Computed values

HSE06 ΔSCF on r2SCAN geometries run on amorphous In-Ga-O with In:Ga = 1:2, In atom (neighbours O at 2.06, 2.18, 2.20, 2.20 and 2.31 Å; nearest metal Ga at 2.99 Å; 3.96 Å from the defect) at an O vacancy (charge +2; the missing O was bonded to 3 In and 1 Ga; nearest metals In at 2.3 Å, In at 2.3 Å, Ga at 2.5 Å, In at 2.9 Å and Ga at 3.6 Å) (remark: not checked against measurements; a learned potential made the glass; includes a lasting rearrangement of the glass; without the cell's charged background, about 0.2 eV higher per unit of positive charge) finished: XPS chemical shift ΔEb of the In 3d level relative to its mean in the defect-free film = 0.42 eV
r2SCAN with spin–orbit coupling run on tetragonal Ni4W [#87] (remark: not checked against measurements) finished: SF, summed over both spins = 24.3 Å⁻², ⟨vF⟩ = 2.59 ×10⁵ m/s, N(EF) = 0.901 states/(eV atom)
rev-vdW-DF2 run on bond scission in SiHF3* yielding SiF3* + H* on Si-terminated HfSi(210) (axes chosen so that b < c < a) finished: silicon-hydrogen distance in the activated complex (bond being broken) = 1.99 Å, ν_imag of the transition state (magnitude, slab frozen) = 557 cm^-1, net Bader charge of the adsorbate at the transition state = -0.97 e, ZPE(TS) − ZPE(reactant state) = -0.09 eV
PBE0-D3(BJ)/SMD//B3LYP-D4 run on aqueous oxidation of the Ge-Si bond of Ge(OH)2-Si on an edge of a ten-atom cage cut from silicon and capped with H, as on a (100) face, with Si elsewhere (a cluster model of SiGe) by peracetic acid, 3 further explicit waters, etchant at 1 mol/L, multistep oxidation (remark: this method missed its lab check; ωB97M-V's barriers for Ge and SiGe are far above those from measured etch rates) finished: overall free-energy barrier ΔG‡ (25 °C, largest climb from the reactants or any earlier minimum) = 91.4 kJ mol⁻¹, log10 of the Eyring rate constant per bond (s⁻¹) at 25 °C and 1 M etchant = -3.2
r2SCAN run on InP, vacancy on the P sublattice next to substitutional Be on the In site, charge +2, C3v symmetry (remark: the defect has a further local mode, which wasn't calculated; further local modes may be missing) finished: mean Be–P distance over 3 neighbors of the defect Be atom in a 64-site cell with one k-point = 2.168 Å, total spin magnetic moment = 0 Bohr magnetons
LAK on r2SCAN geometries run on amorphous Ga-Zn-O with Ga:Zn = 5:1, O atom (bonded to 3 Ga at 1.85 to 2.00 Å), defect-free, quenched sample 4 (remark: such values missed their lab check; a learned potential made the glass) finished: NQCC C_Q for ¹⁷O = 3.97 MHz
PBEsol run on hexagonal CdSe [#186], wurtzite structure, in tension along [0001], other stresses relaxed finished: Cauchy stress at 1% tensile strain = 0.60 GPa, Cauchy stress at 2.5% tensile strain = 1.52 GPa, Cauchy stress at 5% tensile strain = 3.09 GPa, Cauchy stress at 7.5% tensile strain = 4.69 GPa, Cauchy stress at 10% tensile strain = 6.23 GPa, Cauchy stress at 12.5% tensile strain = 7.60 GPa
RPBE ΔSCF on r2SCAN+rVV10 geometries run on bare Cu(111) slab, C atom (bonded to 3 H and N; one of 8 alike) of intact adsorbed Ti(NMe2)4, coverage 0.67 per nm² (remark: its lab check passed, but had no case like this) finished: C 1s BE (vs. EF, one-point calibration to experiment) = 285.67 eV
optB88-vdW//rev-vdW-DF2 run on H2 adsorbed on Al-terminated Al3Ta(110) precovered with 21.5 H per nm², 1.4 nm² cell (remark: the same calculation in rev-vdW-DF2 missed its lab check on clean surfaces; the layer is metastable) finished: adsorption energy E_ads (negative = bound) = -0.11 eV, ΔE_ads relative to the clean surface (positive = weaker adsorption) = -0.04 eV
optB86b-vdW on r2SCAN geometries run on orthorhombic TiSi2 [#63], substitutional Sc on the Ti site, rich limits set by the pure elements or spontaneous vacancies, ignoring other compounds (remark: not checked against measurements) finished: heat of solution of bulk scandium at the Ti-rich limit = 0.09 eV, heat of solution of bulk scandium at the Si-rich limit = -1.61 eV
r2SCAN run on Ag interstitial in a-Ga2O3, charge +2, mean over cells' lowest sites (remark: this method missed its lab check; a learned potential made the glass) finished: separation of the silver atom from its closest neighbor = 2.08 Å
r2SCAN+rVV10 run on ferroelectric Pca2_1 HfO2(001) film sandwiched between Ti-terminated TiN(111) electrodes under short-circuit conditions, 8 cation planes thick, rock-salt TiN strained to fit the film, abrupt single-domain model, polarization counted from cubic fluorite, polarized from bottom to top, with one O moved from the film's outermost layer into the electrode at the top interface, one per 79 Å², neutral cell, planes counted from the interface that the polarization points away from (remark: not checked against measurements; an electrode reconstructed; the defect may be spread over several sites) finished: local density of states at the Fermi energy in cation plane 7 = 0.027 per eV per cation, local density of states at the Fermi energy in cation plane 8 = 0.31 per eV per cation